First-principles data

r2SCAN+rVV10 shifted to the HSE06 gap predicts that C9H14N2O6 (No. 4) has a refractive index at long wavelengths of 1.63, an electronic permittivity of 2.65, a refractive index at 589 nm of 1.65, a birefringence at long wavelengths of 0.194, a birefringence at 589 nm of 0.208 and a Abbe number of 47.
r2SCAN+rVV10 predicts that C5H5AuClNO (P-1) has a theoretical band gap of 2.18 eV.
r²SCAN predicts that Al5NiZr (No. 123) has a reflectance (450 nm) of 48 %, a reflectance (550 nm) of 50 %, a reflectance (633 nm) of 50 % and a reflectance (650 nm) of 51 %.
r²SCAN gives CoIr3 (R-3m) a unscreened plasma energy of free electrons of 7.89 eV, a least unscreened plasma energy over polarisations of 6.33 eV, a plasmonic quality −ε1/ε2 at 633 nm of 0.79, a sunlight absorbed by an opaque piece of 22 %, a daylight through a 10 nm film of 12 % and a width of hyperbolic range of 0.00 eV.
r2SCAN+rVV10 gives BiAu2Ca2 (No. 127) a states at the Fermi level of 0.31 per eV per atom.
r²SCAN predicts that Y4As2PS (No. 10) has an electrons per atom (filled shells, Y 4d) of 2.0, an electrons per atom (filled shells, As 4s) of 1.5, a band centre from the Fermi level (filled shells, As 4s) of -11.15 eV, an electrons per atom (filled shells, As 4p) of 4.0, a band centre from the Fermi level (filled shells, As 4p) of -3.01 eV and an electrons per atom (filled shells, P 3p) of 4.0.
r2SCAN+rVV10 predicts that InCs4SbBr12 (No. 123) has a volume of 34.6 Å³ per atom.
r²SCAN gives IrLuK2O6 (No. 225) an interband ε2 (0.5 eV) of 1.7, an interband ε2 (0.75 eV) of 27, an interband ε2 (1 eV) of 4.3, an interband ε2 (1.25 eV) of 1.1, an interband ε2 (1.5 eV) of 1.7 and an interband ε2 (2 eV) of 10.
r2SCAN shifted to the HSE06 gap gives NaCl-type SrO a refractive index at long wavelengths of 1.82, an electronic permittivity of 3.33, a refractive index at 589 nm of 1.86, a Abbe number of 37, an onset of direct absorption at 1 per μm of 4.89 eV and a theoretical onset above band gap of 0.10 eV. Measurements on it find a refractive index of 1.856 (rock-salt, at 656 nm) and an electronic permittivity of 3.3 (from n squared).
r2SCAN+rVV10 gives BiLaS3 (No. 11) a formation energy of -1.51 eV per atom.
r²SCAN predicts that Al2PdIrNi2Ti2 (No. 115) has a nearest neighbours (Ti–Ir) of 2.59 Å, a nearest neighbours (Ti–Ni) of 2.59 Å, a nearest neighbours (Ni–Al) of 2.60 Å and a nearest neighbours (Pd–Al) of 2.60 Å.
r²SCAN predicts that IrWB4 (No. 187) has a plasma frequency of 4.78 eV, a rms Fermi velocity of 5.20 ×10⁵ m/s, a resistivity times mean free path of 11.6 ×10⁻¹⁶ Ω m², a lowest plasma frequency of 3.58 eV, a highest plasma frequency of 6.55 eV and a resistivity times mean free path along best axis of 6.97 ×10⁻¹⁶ Ω m².
r2SCAN+rVV10 predicts that PaCoTlSe3 (No. 63) has a sizes of spin moments (with spin-orbit coupling, Co) of 1.81 μB, a sizes of spin moments (with spin-orbit coupling, Pa) of 0.59 μB and a net spin moment (with spin-orbit coupling) of 1.03 μB per formula unit.
r²SCAN predicts that Pd6MnSb2 (No. 12) has a plasma frequency of 4.43 eV, a rms Fermi velocity of 5.51 ×10⁵ m/s, a resistivity times mean free path of 14.4 ×10⁻¹⁶ Ω m², a lowest plasma frequency of 3.59 eV, a highest plasma frequency of 5.30 eV and a resistivity times mean free path along best axis of 10.3 ×10⁻¹⁶ Ω m².
r²SCAN gives Fe3NiAs8 (P2/m) a site moments (Ni) of -0.06 μB.
r2SCAN+U predicts that Mn4B2S6O25 (No. 147) has a gap slope with pressure of -46.6 meV/GPa, a theoretical gap slope with log volume of 2.58 eV, a theoretical least direct gap slope with log volume of 2.58 eV, a log moment slope with log volume of 0.04 and a hydrostatic bulk modulus of 55.4 GPa.
r²SCAN predicts that GaPtNd (No. 62) has a field gradient Vzz (Ga) of 5.87 ×10²¹ V/m², a field gradient's asymmetry (Ga) of 0.25, a quadrupole coupling size (Ga) of 24.3 MHz and a highest NQR line (Ga) of 12.3 MHz.
r²SCAN gives Hf2TiC2 (C2/m) a permittivity at 633 nm (ε1) of 2.2 and a permittivity at 633 nm (ε2) of 13.
r²SCAN gives PtOsNb6 (No. 200) a field gradient Vzz (Nb) of 9.31 ×10²¹ V/m², a field gradient's asymmetry (Nb) of 0.52, a quadrupole coupling size (Nb) of 72.0 MHz, a highest NQR line (Nb) of 11.7 MHz, a field gradient Vzz (Os) of 0.00 ×10²¹ V/m² and a field gradient Vzz (Pt) of 0.00 ×10²¹ V/m².
r2SCAN shifted to the HSE06 gap gives UY2Li3S6 (No. 12) a theoretical onset above band gap of 0.01 eV, an onset of direct absorption at 10 per μm of 1.48 eV, a direct absorption at 589 nm of 9.8 per μm and an efficiency of an ideal solar cell 0.5 μm thick by direct absorption of 30.3 %.
r²SCAN gives Zn3AuCa4 (No. 25) a mean Bader charge (Ca) of 1.33 e, a mean Bader charge (Au) of -1.77 e and a mean Bader charge (Zn) of -1.18 e.
r²SCAN gives Ru3Nb2Ge2 (No. 160) an electrons per atom (filled shells, Nb 4d) of 4.0, a band centre from the valence band top (filled shells, Nb 4d) of -2.94 eV, an electrons per atom (filled shells, Ru 4d) of 7.4, a band centre from the valence band top (filled shells, Ru 4d) of -2.78 eV, an electrons per atom (filled shells, Ge 4s) of 1.3 and a band centre from the valence band top (filled shells, Ge 4s) of -9.43 eV.
r2SCAN+rVV10 gives C14H28N2O12Zn (P-1) an elastic constant (C24) of 0.6 GPa, an elastic constant (C25) of -5.0 GPa, an elastic constant (C26) of 4.3 GPa, an elastic constant (C34) of -21.1 GPa, an elastic constant (C35) of -10.5 GPa and an elastic constant (C36) of 7.4 GPa.
r2SCAN with spin–orbit coupling predicts that V2Li5N5 (No. 12) has a valence spin splitting of 0.00 meV, a valence spin splitting coefficient α of 0.00 eV Å, a conduction spin splitting of 0.00 meV and a conduction spin splitting coefficient α of 0.00 eV Å.
r²SCAN predicts that HgK (No. 2) has an elastic constant (C45) of 0.2 GPa, an elastic constant (C46) of 0.9 GPa and an elastic constant (C56) of -1.7 GPa.
r²SCAN predicts that Y4Ir2Ag (R-3m) has a states at the Fermi level per eV per atom of its element (Y 4d) of 0.71, a states at the Fermi level per eV per atom of its element (Ir 5d) of 0.18 and a states at the Fermi level per eV per atom of its element (Ag 4d) of 0.075.
r2SCAN+rVV10 gives Li2FrP (No. 59) a nearest neighbours (Li–P) of 2.53 Å and a nearest neighbours (Fr–Li) of 3.50 Å.
HSE06 predicts that NaMgAl(SO4)3 (R3c) has a theoretical band gap of 7.47 eV.
r2SCAN+rVV10 gives GaHg2CuTe4 (No. 121) an electrons per atom (filled shells, Ga 4p) of 1.9, an electrons per atom (filled shells, Te 5s) of 1.8, a band centre from the valence band top (filled shells, Te 5s) of -11.64 eV, an electrons per atom (filled shells, Te 5p) of 4.6 and a band centre from the valence band top (filled shells, Te 5p) of -2.99 eV.
r2SCAN shifted to the HSE06 gap predicts that LuNbN2 (P63/mmc) has a refractive index at long wavelengths of 4.02, an electronic permittivity of 16.2, a refractive index at 589 nm of 5.11, a birefringence at long wavelengths of 0.636, a birefringence at 589 nm of 0.754 and an onset of direct absorption at 1 per μm of 0.75 eV.
r²SCAN predicts that In6Sr2RaO12 (No. 174) has a mean Bader basin volume (Ra) of 24.8 Å³, a mean Bader basin volume (Sr) of 15.2 Å³, a mean Bader basin volume (In) of 12.0 Å³ and a mean Bader basin volume (O) of 13.5 Å³.
r²SCAN predicts that Fe4MnCuO8 (No. 216) has a mean field temperature of 594 K, a Curie Weiss temperature of -649 K and a magnon bandwidth of 141 meV.